Simulation summary

ZrGa$_2$ (P6/mmm), shear strain of +1.5% between the [0001] and [11$\bar{2}$0] directions; r²SCAN+SOC (remark: doubtful); Fermi-surface average of v$_F$ 4.726 10⁵ m/s
MgTa$_2$Zr (P4mm); WC (remark: doubtful); Fermi-surface average of v$_F$ 2.656 10⁵ m/s
Sr2Ir (Fm-3m); r²SCAN; Fermi-surface average of v$_F$ 3.569 10⁵ m/s; intraband plasma frequency ω$_p$ (isotropic average) 3.418 eV; ⟨ρλ⟩ (orientational average) 16.18 10⁻¹⁶ Ω m²
TaPdGe (P-6m2); PBEsol (remark: doubtful); Fermi-surface average of v$_F$ 3.257 10⁵ m/s
Hf$_2$NiIr (Fm$\bar{3}$m); LDA (remark: doubtful); Fermi-surface average of v$_F$ 4.419 10⁵ m/s
Ba3La (Pm-3m); BEEF-vdW; Fermi-surface average of v$_F$ 2.648 10⁵ m/s
Zr$_3$Te (Pm$\bar{3}$m), fixed Ti$_3$Te cell; r²SCAN+SOC (remark: doubtful); Fermi-surface average of v$_F$ 4.375 10⁵ m/s
BiSbAs$_2$ (R3m), +1% axial strain along [1$\bar{1}$00] at fixed cross-section; optPBE-vdW (remark: doubtful); Fermi-surface average of v$_F$ 4.604 10⁵ m/s
Ag$_2$AuIn (F$\bar{4}$3m); PBEsol+D3 (remark: doubtful); Fermi-surface average of v$_F$ 12.99 10⁵ m/s
ZrIr$_2$Li (P4/mmm); PBEsol (remark: doubtful); Fermi-surface average of v$_F$ 4.972 10⁵ m/s
CaY$_2$Ru (P4/mmm); LAK (remark: doubtful); Fermi-surface average of v$_F$ 3.187 10⁵ m/s
ScZrInGa (P4mm); r²SCAN (remark: doubtful); Fermi-surface average of v$_F$ 2.692 10⁵ m/s
Sc$_2$RuNi (P4/mmm), 5 GPa; HSE06 (remark: doubtful); Fermi-surface average of v$_F$ 4.945 10⁵ m/s
YZrInGa (P4mm); HISS (remark: doubtful); Fermi-surface average of v$_F$ 4.553 10⁵ m/s
TiTe3 (P4/mmm); r²SCAN (remark: doubtful); Fermi-surface average of v$_F$ 7.944 10⁵ m/s
L12 Pt3Ti (Pm-3m); sX-LDA; Fermi-surface average of v$_F$ 6.247 10⁵ m/s
L12 Ni$_3$Ge, (111) biaxial strain, ε = -3%; MS-PBEl; Fermi-surface average of v$_F$ 1.674 10⁵ m/s; strain-induced change in total energy 28.01 meV/atom; half-trace of the in-plane stress tensor (compression negative) -15.22 GPa
HfNbC$_2$ (R$\bar{3}$m), (11$\bar{2}$0)-plane biaxial strain: +3%, cell clamped out of plane; HSEsol; Fermi-surface average of v$_F$ 7.094 10⁵ m/s
WPd2In (P4/mmm); LDA (remark: doubtful); Fermi-surface average of v$_F$ 4.683 10⁵ m/s
Nb$_2$TiNi (P4mm); HSEsol (remark: doubtful); Fermi-surface average of v$_F$ 2.757 10⁵ m/s
TaNi2Al (P4/mmm); HSE06 (remark: doubtful); Fermi-surface average of v$_F$ 5.722 10⁵ m/s
ZrAu$_2$Ga (Fm$\bar{3}$m); r²SCAN (remark: doubtful); Fermi-surface average of v$_F$ 7.846 10⁵ m/s
AgAl$_3$ (Pmmm); rev-vdW-DF2 (remark: doubtful); Fermi-surface average of v$_F$ 11.46 10⁵ m/s
Ir3Ru (Pm-3m); N12 (remark: doubtful); Fermi-surface average of v$_F$ 6.223 10⁵ m/s